Crystal	Space group	Case	Theory	Interstitial H donor level below the CBM (DD-RSH-CAM) [eV]	DD-RSH-CAM acceptor ionisation energy of the defect, measured from the valence band edge [eV]	min(E_T − E_V, E_C − E_T) for the deepest defect level in DD-RSH-CAM [eV]	DD-RSH-CAM formation energy of H_i⁺ at the VBM referenced to H2 gas [eV]
AlTeBr7	Pc	H_i defect	the study of a defect in DD-RSH-CAM (with r2SCAN+rVV10's lattice and size correction)	2.92	3.04	2.16	-0.88
Na3OCl	Pm-3m	H_i defect	the study of a defect in DD-RSH-CAM (in r2SCAN's lattice)	0.92	5.06	0.92	-3.84